{"formula": "Ga2AsBr", "sg": "R3m", "case": "+0.5% biaxial strain in the (0001) plane", "xc": "DFT (LDA)", "remark": "without LO-TO splitting", "highest phonon wavenumber at q = 0 (without LO–TO splitting) [cm-1]": 281}
{"formula": "KLaZr₂O₆", "sg": "I-42m", "case": "P = 3 GPa", "xc": "DFT (LDA)", "mean atomic volume [Å^3/atom]": 13.1}